TASK run on an O vacancy near the interface of monoclinic HfO2(001) on amorphous SiO2, 2.5 Å into the monoclinic HfO2 from interface 1 (remark: one site in one model; shallow levels aren't counted) finished: stable charge with the Fermi level at the VBM of monoclinic HfO2 = 2 e, stable charge with the Fermi level at the CBM of monoclinic HfO2 = -2 e